DFT-HSE06 gives a S-for-O substitution in m-O2Zr (charge +1, spin 1/2, on the O site with 3 Zr at a mean 2.09 Å, about C1 symmetry, nucleus: O with 4 Zr at 2.18 to 2.28 Å, 2.86 Å from the atom with the most spin) (remark: this charge is never the stable one) a p-orbital spin population in the atom's PAW sphere of 0.036 electrons.
RPBE gives a silicon dangling bond with back bonds to two oxygen atoms and one silicon atom near the interface of SiO2 with Si0.75Ge0.25(110) strained to match the silicon lattice (1.4 Å into the amorphous SiO2 from interface 1, total charge 0, reaction: Si-H + NH3 → Si-NH2 + H2) (remark: one path at one site in one model; an end point may not be fully relaxed; not checked against measurements) an energy of the reaction's starting structure, taking the isolated uncharged passivated site plus NH3 in vacuum as zero of 1.06 eV and an EFS relative to isolated neutral passivated site + NH3(g) of 1.06 eV.
RPBE gives cubic BeSe in F-43m, #216 (under uniaxial tension along [100], all other stress components relaxed) (remark: past the first instability in r2SCAN) a true tensile stress σ at ε = 30% of 26.7 GPa, a true tensile stress σ at ε = 32.5% of 28.0 GPa, a true tensile stress σ at ε = 35% of 29.1 GPa, a true tensile stress σ at ε = 37.5% of 30.1 GPa, a true tensile stress σ at ε = 40% of 30.8 GPa and a true tensile stress σ at ε = 42.5% of 31.4 GPa.
rev-vdW-DF2 predicts that the band of the symmetric C-H stretch of CH2 bonded to C and Ir (one mode per cell) at the reacting site after the step Ru(EtCp)2 → C14H17Ru* + H* (Ru(EtCp)2 dissociates at a C-H bond of an ethyl's CH3) on clean Ir(111) (cell covering 1.0 square nanometres) (remark: not checked against measurements; the product may have lower forms) has a surface-normal component of the infrared intensity per cell of 0.0 km/mol.